According to PBEsol, a Pb-on-Al substitution ($\mathrm{Pb_{Al}}$) (next to 4 Pt) in Pt$_3$CuAl$_8$ [Cmmm] (1 in 16) (remark: doubtful) has a substitution energy of 1.85 eV. According to PBE, CoNiFe$_{14}$N$_4$ [I4/mmm] has a density of states within about 0.4 eV of the Fermi level of 1.003 states/eV per atom, a spin polarisation near the Fermi level of -48.89 %, a largest spin moment on one atom of 2.967 μB and an energy of mixing from CoFe7N2 and NiFe7N2 in the P4/mmm structure of 0.373 meV/atom. At the PBEsol level, the (001) facet of HfTa$_2$C$_3$ [Cmcm] (4.5 Å film) shows a work function of 3.19 eV. According to PBEsol, a neutral Al vacancy in CoNiAl [P3m1] (27-atom cell) has a mean outward shift of the defect site's first shell of neighbours of -0.027 Å and a largest shift of a host atom of 0.071 Å. At the MS2 level, the (110) surface of Cs2GeF6 [Fm-3m] (13.0 Å film) shows an ionization potential of 8.22 eV. According to revPBE, TaNbCo6 [P4/mmm] (remark: doubtful: the average over energy may be far from the value at the Fermi level itself, and can even change the other way) has a density of states within about 0.4 eV of the Fermi level of 1.067 states/eV per atom. At the PBE level, a C-on-N substitution ($\mathrm{C_{N}}$) (site 8 of 8) in ordered Ge$_{0.5}$Si$_{2.5}$N$_4$ [Pm] (1 in 16) shows a lattice constant a of 7.750 Å, a lattice constant b of 2.976 Å, a lattice constant c of 7.744 Å, a mean distance from the doped site to its 3 nearest neighbours of 1.831 Å and a change in volume per atom of 1.268 %. According to PBE, a phosphorus-on-selenium substitution (P_Se) (next to 2 Re and 1 W) in ReW3S6Se2 [#8] (x_P = 16.7%) (remark: doubtful) has a density of states within about 0.4 eV of the Fermi level of 0.205 states/eV per atom. According to PBEsol, a Bi-on-Ge substitution ($\mathrm{Bi_{Ge}}$) in ordered Ge$_{0.5}$Si$_{0.5}$O$_2$ [C222$_1$] (1 in 4) has a net spin moment of the cell of 1 μB and a largest spin moment on one atom of 0.234 μB. At the PBE level, a sheet of HfSn2Te5Se (remark: doubtful) shows a work function of 5.31 eV. According to PW91, a neutral Sn vacancy ($\mathrm{V_{Sn}}$) (site 1 of 2) in ordered Sn$_{0.75}$Ge$_{0.25}$O$_2$ [Immm] (24-atom cell) has a net spin moment of the cell of 3.998 μB and a largest spin moment on one atom of 0.617 μB. According to PBE, Tl$_2$Ti$_2$AsPSe$_{10}$ [Cm] has a volume of 30.6 Å³ per atom.